Within HSE06, ZnTe (zinc telluride) (+1% uniaxial strain parallel to [111]) is found to have a theoretical smallest direct gap of 2.191 eV. Measurements on unstrained ZnTe (sphalerite, F-43m) find a band gap of 2.25 eV (at Γ).
Mg₂Be₃STe₄ in R3m was studied in PBEsol (remark: doubtful), where its mean electronic relative permittivity equals 6.665 and its long-wavelength refractive index (mean over directions) equals 2.582.
Within PBEsol, KCo₂P₂ (potassium cobalt phosphide) in I4/mmm is found to have a density of 4.260 g/cm³, a mean distance to the nearest neighbour of 2.395 Å, a lattice constant a of 3.618 Å, a lattice constant c of 13.04 Å and a mean distance from the K site to its 20 nearest neighbours of 3.527 Å.
Within vdW-DF3-opt1, Mo₂Si₃C₅ in R3m (-1% uniaxial strain parallel to [0001]) is found to have a volume of 11.3 Å³ per atom.
Sc4TiN4 in I4/m was studied in LDA, where its density of states within about 0.2 eV of the Fermi level equals 0.385 states/eV per atom.
Within rVV10, ZrSn₂S₅Se in P3m1 (biaxially strained by +0.8% in the (0001) plane) is found to have a volume of 24.2 Å³ per atom.
Zn4STe3 in Pmm2 was studied in r2SCAN, where its volume equals 26.1 Å³ per atom.
ordered In₀.₆Al₀.₄P in I4̄m2 was studied in r2SCAN, where its transverse speed of sound in a polycrystal equals 3.219 km/s and its elastic Debye temperature equals 372.8 K.